DFT results

ordered Au2Ga0.5Al0.5 (P4/mmm, #123) by r²SCAN => average interband contribution to Im(ε) in the 800–2500 nm range 40
Sn3InPt12 (P4/mmm, #123) by r²SCAN => average interband contribution to Im(ε) in the 800–2500 nm range 25
Mo2Ni6Rh (C2/m) by r²SCAN => average interband contribution to Im(ε) in the 800–2500 nm range 60
GaTi4SiC2 (P-6m2, #187) by r²SCAN => average interband contribution to Im(ε) in the 800–2500 nm range 31
ZrZn2Ge (I4/mmm) by r²SCAN => average interband contribution to Im(ε) in the 800–2500 nm range 25
IrSc2Si (P21/m, #11) by r²SCAN => average interband contribution to Im(ε) in the 800–2500 nm range 29
HfTi2S (Cmcm) by r²SCAN => average interband contribution to Im(ε) in the 800–2500 nm range 41
Rh2SnSb (P21/m) by r²SCAN => average interband contribution to Im(ε) in the 800–2500 nm range 20